DFT results

GGA-PBEsol predicts that K2AgSb (space group Cmcm) (remark: doubtful: it includes the strain energy of another functional's geometry) has a heat of formation of -0.37 eV per atom. GGA-PBE predicts that FePdSi2 (space group P2_1) has a heat of formation of -0.40 eV per atom. GGA-PBE gives ZrPtSe2Te2 (space group Pm) (remark: doubtful: it includes the strain energy of another functional's geometry) a heat of formation of -0.70 eV per atom. MACE-MPA-0 (machine-learned potential) gives Li2BaCaH6 (space group Fm-3m) a heat of formation of -0.54 eV per atom. PET-OMat-S (machine-learned potential) predicts that Ag3CuSn2 (space group Immm) has a heat of formation of 0.04 eV per atom. PET-MAD-S 1.6 (machine-learned potential) predicts that TiSnS4 (space group Imma) has a heat of formation of -1.00 eV per atom. In experiments on YRe2 (P63/mmc), the formation enthalpy is -32.45 kcal/mol (298 K). GGA-PBE gives MgZn2-type YRe2 a heat of formation of -0.22 eV per atom. MACE-MPA-0 (machine-learned potential) gives Ta5NbC3 (space group Cm) a heat of formation of -0.57 eV per atom. GGA-PBEsol gives Cs6YSc2As3Se3 (space group P-62m) a heat of formation of -0.63 eV per atom. MACE-MPA-0 (machine-learned potential) gives TiNiSi (space group F-43m) a heat of formation of -0.71 eV per atom. GGA-PBEsol gives rhombohedral BiAlO3 a heat of formation of -2.21 eV per atom. PET-OMAD-S (machine-learned potential) gives an atomically thin sheet of lead selenide (space group Cmcm) (1 monolayer) (remark: doubtful: it includes the strain energy of another functional's geometry) a heat of formation of -0.42 eV per atom. optB86b-vdW predicts that CsCl-type AuMg (remark: doubtful: it includes the strain energy of another functional's geometry) has a heat of formation of -0.62 eV per atom. r²SCAN gives Ni2Cu3 (space group C2/m) a heat of formation of 0.04 eV per atom. LDA predicts that an atomically thin sheet of Bi2SeTe2 (space group R3m) (1 monolayer) (remark: doubtful: it includes the strain energy of another functional's geometry) has a heat of formation of -0.16 eV per atom. GGA-PBE gives Y3Sc4N7 (space group C2/m) (remark: doubtful: it includes the strain energy of another functional's geometry) a heat of formation of -1.79 eV per atom.